DFT results

We ran PET-OMAD-S (machine-learned potential) on ZnHgSeTe (space group C2) and found that its bulk elastic modulus is 47 GPa.
When La3N2S (space group P-3m1) is calculated with SevenNet-0 (machine-learned potential), the bulk elastic modulus is 100 GPa.
We ran PET-OMat-S (machine-learned potential) on Hf4NbC5 (space group I4/m) and found that its bulk elastic modulus is 243 GPa.
When Mo7WN8 (space group C2/m) is calculated with PET-OMat-S (machine-learned potential), the bulk elastic modulus is 358 GPa.
When Sn2TeSe6 (space group C2/m) is calculated with rVV10, the bulk elastic modulus is 32 GPa.
We ran GGA-PBEsol on CaCuPtGe2 (space group I-4m2) and found that its bulk elastic modulus is 98 GPa.
We ran PET-OMat-S (machine-learned potential) on Ta3TiRu2Rh2Co4Al4 (space group Fmm2) and found that its bulk elastic modulus is 201 GPa.
We ran PET-OMAD-S (machine-learned potential) on Ti4C2PSe (space group P-6m2) and found that its bulk elastic modulus is 177 GPa.
When Ta5Fe (space group P4/mmm) is calculated with EAM (force field), the bulk elastic modulus is 173 GPa.
When Mn4ZrTiSe8 (space group P-1) is calculated with PET-OMat-S (machine-learned potential), the bulk elastic modulus is 40 GPa.
We ran GGA-PBEsol on Cu2RhSe4 (space group P2/m) and found that its bulk elastic modulus is 99 GPa.
We ran GGA-PBEsol on MgAg2TeSe4 (space group Imma) and found that its bulk elastic modulus is 72 GPa.
We ran PET-OMat-S (machine-learned potential) on Si3Ge2Sn (space group Cm) and found that its bulk elastic modulus is 65 GPa.
We ran GGA-PBEsol on elpasolite Cs2NaUCl6 and found that its bulk elastic modulus is 19 GPa.
We ran PET-OMAD-S (machine-learned potential) on KNaCa2Br6 (space group R3) and found that its bulk elastic modulus is 22 GPa.
When Ge3Sn3Si2 (space group Cm) is calculated with SevenNet-l3i5 (machine-learned potential), the bulk elastic modulus is 59 GPa.